## SiH3(NEt2) adsorbed on hydroxylated anatase TiO2(001), with 4.7 terminal OH per nm², coverage 0.78 per nm², reacted: SiC4H14N (with H from the surface, unbound)
r2SCAN+rVV10 results
remark: not checked against measurements; the real surface's reconstruction is left out; other products may be lower
reaction energy for chemisorption from the gas, with reaction at the surface (negative = exothermic): -1.04 eV

## hydroxylated m-ZrO2(-111) with 4.5 × 10¹⁴ bridging OH/cm², reaction O-H* + MoCl5 → O-MoCl4* + HCl at a full inhibitor layer of butanethiol (bound by BuSH + OH* → C4H9S* + H2O; 3.0 per nm²), cell footprint 1.33 nm²
HSE06-D3(BJ)//r2SCAN+rVV10 results
remark: not checked against measurements; from a constrained structure, not a true saddle
E_TS − E(separated reactants): -0.95 eV
E_TS − E_IS, with the adsorbed state as initial state (IS): 1.71 eV
change in transition-state energy due to the inhibitor (inhibited − uninhibited, most favorable site on each): 1.49 eV

## zinc-blende-type AlN alloyed with Sb at a cation fraction of 16.7%, cell and ions relaxed to zero stress, single Al40Sb8N48 SQS cell
HSE06 on r2SCAN+rVV10 geometries results
remark: this method missed its lab check
calculated electronic band gap (counting any defect levels): 1.3 eV

## surface-bound C2H2 on silicon-terminated NiSi2(111)
rev-vdW-DF2 results
shortest C–Si bond length between adsorbate and surface: 1.88 Å
shortest C–Ni bond length between adsorbate and surface: 2.15 Å
intra-adsorbate C–H bond length: 1.10 Å
C-C bond length of the adsorbed species: 1.41 Å

## alpha-Al2O3 (R-3c), vacancy of Al, net spin 2 μB at charge +1 and 3 μB at charge 0, in a metastable form at charge +1
r2SCAN results
remark: may be a broken-symmetry spin state; the spin is unsure; this method missed its lab check
(+/0) charge transition level above the VBM: 0.27 eV
(+/0) charge transition level below the CBM: 6.88 eV

## W–O bond scission in WO(N(CH3)2)* to form W(N(CH3)2)* and O* on W(110)
harmonic transition-state theory on RPBE//rev-vdW-DF2 results
log₁₀ of the forward rate constant k_f (s⁻¹) at 200 °C: -0.8
log₁₀ of the forward rate constant k_f (s⁻¹) at 300 °C: 1.7
log₁₀ of the forward rate constant k_f (s⁻¹) at 400 °C: 3.4
log₁₀(k_−1/s⁻¹), reverse step, per site with θ = 1 for each reacting adsorbate, T = 300 °C: 5.7

## unsupported (211) nanosheet comprising 5 cationic layers of antipolar Pbca-Hf0.5Zr0.5O2, indexed with a = 10.0 Å, b = 5.2 Å, c = 5.1 Å, alternating Hf/Zr layers, coverage of 4 H2O per 90 Å² surface cell on each side
one-shot HSE06 on r2SCAN+rVV10 orbitals and geometries results
remark: not checked against measurements; sensitive to the arrangement of H; the k-mesh can miss a band edge
bulk-based electron affinity of the surface with the higher vacuum level: 1.85 eV
electron affinity from the bulk CBM at the surface with the lower vacuum level: 1.48 eV

## the product complex of the gas-phase ligand exchange MoO2F2 + AlCl3 → MoO2ClF + AlCl2F, singlet
ωB97X-D3(BJ) results
Al–F separation for the bond created by the reaction: 1.73 Å
MBO of the Al–F bond that forms in the reaction: 0.78

## amorphous In-Ga-Zn oxide (In:Ga:Zn = 1:2:1), H atom (of a hydroxyl; nearest O at 1.008 and 1.52 Å; its O has Ga at 1.85 Å (which has 4 O), Zn at 1.95 Å (4 O)) at interstitial H (charge -1; as a hydroxyl; nearest metals Zn at 2.4 Å, Ga at 2.5 Å, Zn at 2.6 Å, Ga at 2.7 Å and Zn at 2.7 Å)
r2SCAN results
remark: such values missed their lab check, which had only other elements; a learned potential made the glass; it may ionize in a larger cell; metals trap two of the electrons, and in HSE06 such forms are almost never as stable as charge +1
²H C_Q: 0.173 MHz
asymmetry parameter η of the electric field gradient tensor: 0.10

## β-Si3N4, magnesium-for-silicon substitution next to a nitrogen monovacancy (Mg_Si–V_N), N site, CN = 3 (Si), d_avg = 1.73 Å, M = 0 μB (q = -1), 1 μB (q = -2)
HSE06 results
remark: such barriers missed their lab check, and real ones can be far lower
classical barrier to electron trapping by the defect in charge state -1, from configuration-coordinate curves: 0.05 eV
Marcus activation energy for electron capture by the defect in charge state -1: 0.05 eV

## amorphous InGaZnO4, one H2 molecule, at one cell's bottleneck, in a ring of 3 Ga, 1 In and 4 O atoms, centred 1.88 Å from the nearest atom of the undisturbed glass, closest contact H to O 1.95 Å
r2SCAN+rVV10 results
remark: not checked against measurements; a learned potential made the glass; for the intact gas, which may also react with the glass
E_TS − E_gas for permeation (TS: highest point of the easiest path through the glass, gas: free-gas reference state): 1.65 eV
diffusion barrier (highest point on the lowest-barrier path through the glass, relative to the lowest-energy site): 1.76 eV
change in the permeation barrier due to zero-point motion: 0.18 eV

## polar orthorhombic (Pca21) Hf0.5Zr0.5O2 with Y on 3.12% of the cation sites and Ta on 3.12% of the cation sites, stress-free, one quasi-random Hf15Zr15YTaO64 cell, single domain, axis 1 the long one and 3 along the polarization as counted from fluorite
r2SCAN results
remark: not checked against measurements
stiffness matrix element C11: 357 GPa
stiffness matrix element C22: 398 GPa
stiffness matrix element C33: 388 GPa
stiffness matrix element C23: 128 GPa
stiffness matrix element C13: 103 GPa
stiffness matrix element C12: 137 GPa

## (0001) GaN capped with Al2O3, O atom (bonded to 3 Al at 1.84 to 1.90 Å; 4.2 Å from the defect's centre; 5.3 Å into the amorphous Al2O3 from the interface at the N face (000-1) of GaN) at an O vacancy (charge +2; 4.8 Å into the amorphous Al2O3 from the interface at the Ga face (0001) of GaN) in a stack
PBEsol ΔSCF on HSE06 geometries results
remark: atoms' shifts narrowly missed their lab check; one small model of the interface; the glass has partly ordered; includes a wider rearrangement of the stack
O 1s core-electron binding energy shift (ΔCEBE), zeroed at the interior average of the amorphous Al2O3 film without the defect: 0.17 eV
initial-state part of ΔE_B(O 1s) w.r.t. the mean E_B of interior sites in amorphous Al2O3 with the defect absent: 0.47 eV
total minus initial-state O 1s BE shift, both measured from the mean line inside the amorphous Al2O3 with the defect absent: -0.30 eV

## monoclinic HfO2 (P21/c), Se on O's site, on the O site with 4 Hf neighbours at a mean 2.20 Å, net spin 0 μB at charge +4 and 1 μB at charge +3, in a metastable form at charge +3
r2SCAN results
remark: it has rearranged away from the named sites; one charge is never the lowest (negative U); from an extrapolated curve; such barriers missed their lab check, and real ones can be far lower
classical barrier to electron trapping by the defect in charge state +4, from configuration-coordinate curves: 0.21 eV

## amorphous In-Ga oxide (In:Ga = 1:2), O atom (bonded to 1 In and 2 Ga at 1.87 to 2.21 Å), defect-free, quenched sample 2
LAK on r2SCAN geometries results
remark: such values missed their lab check; a learned potential made the glass
¹⁷O quadrupolar coupling constant C_Q: 3.97 MHz

## CH3CH2CH2CH2 adsorbed on Si-terminated C54-TiSi2(111)
rev-vdW-DF2 results
shortest C–Si bond length between adsorbate and surface: 1.92 Å
C-C bond length of the adsorbed species: 1.53 Å

## Gd/Nb co-doped tetragonal Hf0.5Zr0.5O2 (P42/nmc) with 12.5% Gd and 12.5% Nb on the cation sites, cell and ions relaxed to zero stress, single Hf12Zr12Gd4Nb4O64 SQS cell
HSE06 results
remark: the same calculation in r2SCAN+rVV10 missed its lab check; the tetragonal cell is distorted, and is tetragonal only on average
mean static k value at fixed strain: 37.3
lowest principal clamped static permittivity ε^S: 23.0
intermediate principal static κ at fixed strain: 42.0
highest principal static relative permittivity at constant strain: 46.8

## reaction Rh(Cp)* → Rh* + (Cp)* on Rh(211)
r2SCAN+rVV10//rev-vdW-DF2 results
remark: this method puts whole depositions too far uphill; the slab's lower magnetic state isn't used
reaction energy with each species adsorbed separately: 0.14 eV

## h-BN, tantalum interstitial (Ta_i)
r2SCAN+rVV10 results
remark: the spin is unsure; a lower state may be missing
m_loc(Ta), q = 0, PAW-sphere projection: 0.64 μ_B

## gas-phase dissociative electron attachment e⁻ + Ta(NtBu)Cl → Ta(NtBu)⁻ + Cl
ωB97M-V//ωB97X-D3(BJ) results
remark: not checked against measurements; spin-contaminated
0 K thermochemical threshold energy: 4.12 eV

## gaseous RuMe⁺, quintet, cation of: methylruthenium
r2SCAN-D4//ωB97X-D3(BJ) results
remark: the singlet is spin-contaminated, so the true gap may differ much; a ground state's spin is unsure
singlet–quintet electronic energy gap, E(singlet) − E(quintet): 0.79 eV

## amorphous multicomponent oxide with In, Ga and Zn cations in a mole ratio of 2:1:2, Zn atom (bonded to 4 O at 1.94 to 2.09 Å), no defects, quench #1
LAK on r2SCAN geometries results
remark: such values missed their lab check; a learned potential made the glass
C_Q (e²qQ/h) of ⁶⁷Zn: 23.5 MHz

## the gas-phase dissociation SO2I2⁻ → SOI2⁻ + O
ωB97M-V//ωB97X-D3(BJ) results
remark: not checked against measurements
energy of dissociation at 0 K: 4.62 eV

## methylated amorphous SiO2 (a model of SiOCH), with 2.8 Si-CH3 and 1.4 OH per nm², reaction [C2H3O2]* + Ru(EtCp)2 → EtCp* + [C2H3O2]Ru(EtCp) (Ru(EtCp)2 = bis(ethylcyclopentadienyl)ruthenium) at a full inhibitor layer of acetic acid (bound by AcOH + OH* → C2H3O2* + H2O; 0.7 per nm²), 1.45 nm² cell
HSE06-D3(BJ)//r2SCAN+rVV10 results
remark: not checked against measurements; one patch of a glass that a learned potential made; the slab may have a lower form
overall reaction energy, separated reactants to separated products: 2.74 eV

## the gas-phase reaction Mo(PhEt)2 → Mo(PhEt) + PhEt, PhEt: ethylbenzene
r2SCAN+rVV10//PBE0-D3(BJ) results
remark: not checked against measurements
ΔH_r(T = 298 K): 364.1 kJ mol⁻¹

## sinoite (Si2N2O), carbon-for-nitrogen substitution next to an oxygen monovacancy (C_N–V_O), charge 0, spin 1/2, about C1 symmetry, nucleus: C with 3 Si at 1.81 to 1.84 Å, part of the defect and with the most spin
HSE06 results
¹³C hyperfine tensor eigenvalue with the smallest absolute value: -8.30 MHz
principal ¹³C hyperfine coupling constant of intermediate magnitude: -8.52 MHz
principal ¹³C hyperfine coupling constant of largest magnitude: 188 MHz
part of the ¹³C hyperfine constant a_iso due to core-electron spin polarization: -74.5 MHz

## clean (100) surface of MgO, N atom (bonded to 2 C and Si) of intact adsorbed SiH3(NiPr2), 0.71 nm⁻² coverage
r2SCAN on r2SCAN+rVV10 geometries results
ground-state Bader charge of N: -1.50 e
final-state Bader charge of N, including the core-hole charge: -1.32 e
Bader electrons gained by the adsorbate upon core-hole creation (overestimates the charge transfer): 0.14

## dissociative electron attachment to gas-phase SiHClBrI yielding H⁻ and SiClBrI
PBE0-D3(BJ)//ωB97X-D3(BJ) results
remark: not checked against measurements
0 K thermochemical threshold energy: 2.91 eV

## TaIrTe4 (Pmn21), r2SCAN structure, axes a < b < c
PBEsol results
remark: without dispersion, so weakly bound layers or chains may lie too far apart; its Fermi surface is small, so slight doping could change this greatly
product of bulk resistivity and electron mean free path for current along a, with constant mean free path: 71.1 ×10⁻¹⁶ Ω m²
ρλ along the b axis at constant λ: 549 ×10⁻¹⁶ Ω m²
(ρ₀λ)_c, constant mean free path: 290 ×10⁻¹⁶ Ω m²
product of bulk resistivity and electron mean free path ρ_0λ (constant λ, conductivity averaged over directions): 155 ×10⁻¹⁶ Ω m²

## breaking of the Si-N bond by HF2⁻(aq) in SiN_x modeled as the cluster Si(NH2)2F-NHSiH3, 2 additional explicit water molecules, 1 M etchant, associative pathway, not the lowest path found
r2SCAN-D4/SMD//B3LYP-D4 results
remark: this method missed its lab check; ωB97M-V's Si-N barriers are far below those from measured etch rates
activation free energy at 25 °C (largest rise from the reactants or any earlier minimum): 56.9 kJ mol⁻¹

## Ge-doped tetragonal ZrO2 (P42/nmc) with 18.8% of the cation sites substituted, cell and ions relaxed to zero stress, single Zr26Ge6O64 SQS cell
HSE06 results
remark: the same calculation in r2SCAN+rVV10 missed its lab check; the tetragonal cell is distorted, and is tetragonal only on average
mean static k value at fixed strain: 27.7
lowest principal clamped static permittivity ε^S: 18.0
intermediate principal static κ at fixed strain: 29.8
highest principal static relative permittivity at constant strain: 35.3

## clean Mo(110) surface, reaction MoO2Cl2 → MoO2Cl2* (between the inhibitors) at a full inhibitor layer of butanoic acid (bound by nPrCOOH → C4H7O* + O* + ½ H2; 3.9 per nm²), cell footprint 1.54 nm²
optB88-vdW//r2SCAN+rVV10 results
remark: not checked against measurements; a lower path may exist; the inhibitors move aside, over an unknown barrier; the top may be a constrained point on the way into the layer
E_TS − E(separated reactants): -0.39 eV
E_TS − E_IS, with the adsorbed state as initial state (IS): 0.77 eV